First-principles data

r²SCAN+rVV10 run on bilayer of H-MoSTe (Te-Mo-S from the bottom) on H-MoSTe (S-Mo-Te from the bottom) sliding from AbA BcB to AbA CaC stacking, stacking written from the bottom layer up, anion sites capitalized (remark: not checked against measurements) finished: sliding barrier per area = 1.285 meV/Å², peak interlayer shear stress = 335 MPa, 2D elastic constant C11 of one layer = 114.6 N/m, 2D elastic constant C12 of one layer = 24.9 N/m